- orthorhombic IrNiSi2 (space group Pmn2_1), (100) surface, slab thickness = 7.0 Å: RPBE density of states within about 0.2 eV of the Fermi level 0.512 states/eV per atom
- orthorhombic Ba2GeSi (space group Amm2), (010) surface, slab thickness = 10.0 Å: AM05 density of states within about 0.2 eV of the Fermi level 0.706 states/eV per atom
- Th2SiGe, (010)-oriented slab, thickness t ≈ 12 Å (ordered-cell indices), Zr substitution at the outermost Th sites: GGA-PBEsol density of states within about 0.2 eV of the Fermi level 1.043 states/eV per atom
- Pt2Rh (space group P-3m1), (0001) surface, 13.6 Å film: WC density of states within about 0.2 eV of the Fermi level 2.053 states/eV per atom